crystal, case, theory, remark, "core-level Rh 3d5/2 binding energy (from the Fermi level, calibrated to one measured line) [eV]", core-level Rh 3d5/2 binding-energy shift (relative to the substrate's own line) [eV], initial-state part of the Rh 3d5/2 shift (relative to the substrate's own line) [eV], final-state (screening) part of the Rh 3d5/2 shift (relative to the substrate's own line) [eV]
Rh(111) (clean surface), "surface Rh atom (bonded to 9 Rh, and to N of the adsorbate; 0.2 Å above the adsorbate-free surface's top heavy atom) beside intact adsorbed NMe3, adsorbed at an areal density of 1.01/nm²", r²SCAN ΔSCF on r²SCAN+rVV10 geometries, "its lab check passed, but had no case like this", 307.11, -0.11, -0.26, 0.15